We ran SOGGA on Zr₁₂Ir₂TeSe₃ [P6̄, no. 174] (remark: doubtful: it includes the strain energy of another functional's geometry) and found that its energy of mixing from Zr6IrTe2 and Zr6IrSe2 in the P-62m structure is 4.704 meV/atom. When Zr₁₂Ir₂Te₃Se [P6̄, no. 174] is calculated with SOGGA (remark: doubtful: it includes the strain energy of another functional's geometry), the energy of mixing from Zr6IrTe2 and Zr6IrSe2 in the P-62m structure is 5.267 meV/atom.